First-principles data

When hexagonal lanthanum zinc carbide LaZn₃C₂ (space group P6/mmm, hexagonal) is calculated with PET-OMat-S (machine-learned potential), the second-order elastic constant C44 is 34.46 GPa. When rock-salt lanthanum monotelluride (space group Fm-3m, cubic) is calculated with DFT (LDA), the second-order elastic constant C44 is 7.64 GPa and the Poisson's ratio (Hill) is 0.338. When rhombohedral ordered Mg₀.₈Zn₀.₂O (space group R-3m, rhombohedral) is calculated with rigid-ion Morse (force field), the second-order elastic constant C44 is 99.94 GPa, the Poisson's ratio (Hill) is 0.251, the aggregate compressional wave velocity VP is 8.516 km/s, the polycrystalline shear wave velocity is 4.911 km/s and the ΘD (elastic) is 768.4 K. We ran rVV10 on hexagonal ordered In₀.₅Ga₀.₅Se (space group P6₃mc, hexagonal) and found that its second-order elastic constant C44 is 7.94 GPa and its Poisson's ratio (Hill) is 0.284. When tetragonal ErSbO₄ (space group I-4m2, tetragonal) is calculated with PET-OMat-S (machine-learned potential), the second-order elastic constant C44 is 35.28 GPa, the Poisson's ratio (Hill) is 0.342, the aggregate compressional wave velocity VP is 5.650 km/s, the polycrystalline shear wave velocity is 2.767 km/s and the ΘD (elastic) is 374.8 K. We ran DFT (LDA) on cubic ordered Sn₀.₅Ge₀.₅ (space group Fm-3m, cubic) and found that its second-order elastic constant C44 is 8.82 GPa, its Poisson's ratio (Hill) is 0.358, its aggregate compressional wave velocity VP is 3.771 km/s, its polycrystalline shear wave velocity is 1.774 km/s and its ΘD (elastic) is 210.6 K. When tetragonal ordered SnSe₀.₂₅Te₀.₇₅ (space group P4/mmm, tetragonal) is calculated with DFT-PBEsol, the second-order elastic constant C44 is 16.33 GPa, the Poisson's ratio (Hill) is 0.245, the aggregate compressional wave velocity VP is 3.693 km/s, the polycrystalline shear wave velocity is 2.145 km/s and the ΘD (elastic) is 228.1 K. We ran DFT-PBE on cubic FeIr₃ intermetallic (space group Pm-3m, cubic) (remark: not the ground state) and found that its second-order elastic constant C44 is 197.3 GPa, its largest single-site spin moment (m_max) is 2.810 μ_B, its Poisson's ratio (Hill) is 0.258, its aggregate compressional wave velocity VP is 5.143 km/s, its polycrystalline shear wave velocity is 2.937 km/s and its ΘD (elastic) is 403.3 K. We ran PET-OMAD-S (machine-learned potential) on trigonal lead germanide PbGe₃ (space group P3m1, trigonal) and found that its second-order elastic constant C44 is 12.75 GPa, its Poisson's ratio (Hill) is 0.325, its aggregate compressional wave velocity VP is 3.302 km/s, its polycrystalline shear wave velocity is 1.683 km/s and its ΘD (elastic) is 186.7 K. When tetragonal strontium aluminum phosphide SrAlP (space group P4/nmm, tetragonal) is calculated with SevenNet-l3i5 (machine-learned potential), the second-order elastic constant C44 is 10.80 GPa, the Poisson's ratio (Hill) is 0.299, the aggregate compressional wave velocity VP is 4.861 km/s, the polycrystalline shear wave velocity is 2.603 km/s and the ΘD (elastic) is 289.9 K. We ran DFT-PBE on trigonal indium gallium phosphide InGa₂P₃ (space group P3m1, trigonal) (in the InGa₂As₃ lattice) and found that its second-order elastic constant C44 is 32.65 GPa, its Poisson's ratio (Hill) is 0.120, its aggregate compressional wave velocity VP is 4.636 km/s, its polycrystalline shear wave velocity is 3.047 km/s and its ΘD (elastic) is 336.7 K. When rhombohedral Hf₅B₄N (space group R-3m, rhombohedral) is calculated with MACE-MPA-0 (machine-learned potential), the second-order elastic constant C44 is 138.7 GPa, the Poisson's ratio (Hill) is 0.271, the aggregate compressional wave velocity VP is 5.198 km/s, the polycrystalline shear wave velocity is 2.916 km/s and the ΘD (elastic) is 403.1 K.